* KGe₂SiP₃ [Pmc2₁, #26]: r2SCAN+rVV10 minimum optical phonon frequency at q = 0 46 cm⁻¹, maximum zone-center phonon frequency with LO-TO splitting 516 cm⁻¹
* Si₃P₂ [Imma, #74], carriers: both: a calculation of masses (PBEsol's bands fitted to HSE06's, without spin-orbit coupling) minimum eigenvalue of the electron effective mass tensor at the HSE06 level 0.14 m₀, me* (HSE06, heaviest direction) 1.30 m₀, n-type DOS effective mass md* at the HSE06 level 0.48 m₀, assured conduction-band density of states effective mass at the HSE06 level 0.47 m₀, HSE06 Fermi surface complexity factor for electrons 1.8, assured HSE06 conduction-band complexity factor 1.8
* MgTaO(PO₄)F₂ [Cmce, #64]: HSE06 computed minimum direct band gap 5.39 eV, computed energy gap including spin-orbit interaction 5.30 eV
* K₅CuAs₂ [P6₃/mmc, #194]: r2SCAN+rVV10 computed electronic band gap 0.62 eV
* NaCl-type praseodymium phosphide: HSE06 (remark: 4f levels left out) computed electronic band gap 0.00 eV
* AgPrBr4 [P-6], temperature: 300: PET-OMat, anharmonic (SCPH), static frequency at 300 K, on a structure that the potential relaxed and DFT didn't static SCPH frequency of the lowest zone-center optical mode at 300 K using an MLIP 10 cm⁻¹
* RbLi₂AsS₄ [I4̄2m, #121]: r²SCAN atomic volume 23.6 A^3/atom
* langasite-type BNGS: r2SCAN with independent particles and HSE06's gap ε∞ (IPA) 3.26, Abbe no. 42.3, difference in optical absorption threshold between polarizations 0.17 eV, α at λ = 589 nm 0.00 per μm
* TlIBr [I4/mmm, #139]: r2SCAN+rVV10 E_f -0.58 eV per atom
* YbRh₂ [Fd3̄m, #227]: r²SCAN computed electronic band gap 0.00 eV
* Hg₂Sb₂Te₃ [R3̄m, #166]: HSE06 computed electronic band gap 0.00 eV
* Ca2RhH6 [Fm-3m]: r2SCAN, at 300 K with vibrations V(300 K) from r2SCAN with phonon contributions 10.69 A^3/atom